* Hf substitution at Mo paired with a neighbouring H adatom, free-standing 2D 2H-MoS2: hybrid DFT (HSE06) (remark: the same atoms are lower as another defect; such sites, shapes and spins missed their lab check) nearest-neighbor distance of the Hf atom (to S) in the +1 charge state 2.46 Å, Bader net charge on hafnium in charge state +1 1.99 e, nearest-neighbor distance of the H atom (to S) in the +1 charge state 1.35 Å, h_H above the outer atomic plane (q = +1) 1.27 Å, Bader net charge on hydrogen in charge state +1 0.10 e, overall spin moment when the charge is 0 1 μ_B